Calculated properties

Task: estimate the PET-OMAD-S (machine-learned potential) result for Hf3TiC2N2 (R3m).
Answer: bulk modulus 243 GPa

Q: What does PBEsol give for Ru2HgSi (P4/mmm)?
A: The density of states within about 0.4 eV of the Fermi level is 0.871 states/eV per atom.